Computed values

Compound; Case; Functional; Remark; Result
an O vacancy near the interface of amorphous HfO2 on amorphous InGa3Zn2O8; 5.0 Å into the amorphous InGa3Zn2O8 from interface 2, at a site bonded to 2 Ga + 1 In; HISS; "one site in one model; one charge is only metastable; a nearby site is lower; a lower state of another sort isn't counted; includes a wider rearrangement of the stack; not converged with the cell's size; a lower structure may be missing; the same calculation in HSE06 missed its lab check"; Et − Ev (+2/+1), a-InGa3Zn2O8 5.26 eV
V_O + N near the interface of a-Al2O3 on a-InGa3Zn2O8; 0.3 Å from interface 1 on the amorphous InGa3Zn2O8 side; TASK; "one site in one model; the glass itself may hold the carrier; a nearby site is lower; a lower state of another sort isn't counted; includes a wider rearrangement of the stack; the same calculation in HSE06 missed its lab check"; Et − Ev (+4/+3), a-InGa3Zn2O8 0.25 eV